Mg3O5Zn2 (R-3m), neutral antisite Zn on the Mg sublattice (Zn_{Mg}) (site 1 of 2), 40-atom simulation cell, with respect to the elemental phases by DFT (LDA) (remark: doubtful: it includes the strain energy of another functional's geometry) -> formation enthalpy 2.7 eV